Calculated properties

gas-phase reaction Al(C2H5)2(acac) → AlH(C2H5)(acac) + C2H4, acac: acetylacetonate
functional: CCSD(T)//PBE0-D3(BJ)
remark: not checked against measurements
reaction enthalpy at 298 K: 117.2 kJ/mol

gas-phase protolysis Pt(CH3)2(cod) + N2H4 → Pt(NH2NH)(CH3)(cod) + CH4, cod: 1,5-cyclooctadiene
functional: PW6B95-D3(BJ)//ωB97X-D3(BJ)
remark: the same calculation in ωB97M-V missed its lab check on transition metals' reaction enthalpies
reaction enthalpy at 298 K: -36.3 kJ/mol

gas-phase reaction Al(N(CH3)2)2Cl → Al(N(CH3)2)Cl + N(CH3)2
functional: rev-vdW-DF2//PBE0-D3(BJ)
remark: not checked against measurements
reaction enthalpy at 298 K: 351.9 kJ/mol

the gas-phase reaction BiBr3 + H2O → BiBr2(OH) + HBr
functional: r²SCAN-D4//PBE0-D3(BJ)
remark: not checked against measurements
reaction enthalpy at 298 K: 76.9 kJ/mol

gas-phase reaction Al(CH3CH(CH2)CH3)2F → Al(CH3CH(CH2)CH3)2 + F
functional: ωB97M-V//PBE0-D3(BJ)
remark: not checked against measurements
reaction enthalpy at 298 K: 676.0 kJ/mol

the gas-phase reaction Mo((CH3)3CN)2Cl2 → Mo((CH3)3CN)(NH)Cl2 + CH3C(CH2)CH3
functional: CCSD(T)//PBE0-D3(BJ)
remark: not checked against measurements
reaction enthalpy at 298 K: 110.1 kJ/mol

gas-phase reaction Mg(NEt2)2 + H2O → Mg(NEt2)(OH) + HNEt2
functional: PBE0-D3(BJ)
remark: not checked against measurements
reaction enthalpy at 298 K: -49.1 kJ/mol
reaction entropy at 298 K and 1 bar: 46 J/(mol K)

gas-phase reaction BH2N(C(CH3)(NCH(CH3)2))(CH(CH3)2) → BH2N(C(CH3)(NCHCH3))(CH(CH3)2) + CH3
functional: r²SCAN-D4//PBE0-D3(BJ)
remark: not checked against measurements
reaction enthalpy at 298 K: 280.9 kJ/mol

gas-phase reaction Rh(thd)3 + NH3 → Rh(NH2)(thd)2 + Hthd, thd: 2,2,6,6-tetramethyl-3,5-heptanedionato
functional: r²SCAN-D4//PBE0-D3(BJ)
remark: not checked against measurements
reaction enthalpy at 298 K: 164.2 kJ/mol

gas-phase reaction MoCl5 + Si(NH2)4 → Mo(NHSi(NH2)3)Cl4 + HCl, second reactant: a molecular model of an amino group; surface modeled: silicon nitride
functional: ωB97M-V//ωB97X-D3(BJ) (ωB97X-V for some structures)
remark: not checked against measurements; the new group bends back onto the metal, which a surface may not allow
reaction enthalpy at 298 K: -76.5 kJ/mol
Gibbs energy of reaction at 100 °C and 1 bar: -63.9 kJ/mol
Gibbs energy of reaction at 200 °C and 1 bar: -60.0 kJ/mol
Gibbs energy of reaction at 300 °C and 1 bar: -56.0 kJ/mol
Gibbs energy of reaction at 400 °C and 1 bar: -52.0 kJ/mol

gas-phase reaction Ti(NMe2)4 + H2S → Ti(NMe2)3(SH) + HNMe2
functional: ωB97M-V//PBE0-D3(BJ)
remark: not checked against measurements
reaction enthalpy at 298 K: -34.9 kJ/mol
Gibbs energy of reaction at 298 K and 1 bar: -42 kJ/mol
Gibbs energy of reaction at 500 K and 1 bar: -49 kJ/mol
Gibbs energy of reaction at 700 K and 1 bar: -56 kJ/mol

the gas-phase abstraction IrCl3 + H → IrCl2 + HCl
functional: ωB97M-V//ωB97X-D3(BJ)
remark: this method missed its lab check on transition metals' reaction enthalpies; strong spin-orbit coupling is left out
reaction enthalpy at 298 K: -208.4 kJ/mol
Gibbs energy of reaction at 100 °C and 1 bar: -214.3 kJ/mol
Gibbs energy of reaction at 200 °C and 1 bar: -215.4 kJ/mol
Gibbs energy of reaction at 300 °C and 1 bar: -216.3 kJ/mol
Gibbs energy of reaction at 400 °C and 1 bar: -217.0 kJ/mol

gas-phase reaction BH2(tBu) → BH + isobutane
functional: ωB97M(2)//PBE0-D3(BJ)
remark: not checked against measurements
reaction enthalpy at 298 K: 349.5 kJ/mol

gas-phase reaction ZnH(hmds) → Zn + SiMe3(NHSiMe3), hmds: bis(trimethylsilyl)amido
functional: PBE0-D3(BJ)
remark: not checked against measurements
reaction enthalpy at 298 K: 28.8 kJ/mol
reaction entropy at 298 K and 1 bar: 125 J/(mol K)

gas-phase reaction MoO(NMe2)4 → Mo(O)H(NMe2)3 + MeN=CH2
functional: ωB97M(2)//PBE0-D3(BJ)
remark: not checked against measurements
reaction enthalpy at 298 K: 116.1 kJ/mol

gas-phase reaction BH2Br → BH + HBr
functional: ωB97M-V//PBE0-D3(BJ)
remark: not checked against measurements
reaction enthalpy at 298 K: 428.5 kJ/mol
Gibbs energy of reaction at 298 K and 1 bar: 391 kJ/mol
Gibbs energy of reaction at 500 K and 1 bar: 366 kJ/mol
Gibbs energy of reaction at 700 K and 1 bar: 339 kJ/mol